Simulation summary

According to HSE06, SnSi<sub>3</sub>CGe<sub>3</sub> [Pm] (remark: doubtful: the cell and its end members may not have kept one structure) has a mixing energy relative to Si<sub>4</sub>CGe<sub>3</sub> and Sn<sub>4</sub>CGe<sub>3</sub> in the Amm2 structure of 17.89 meV atom⁻¹.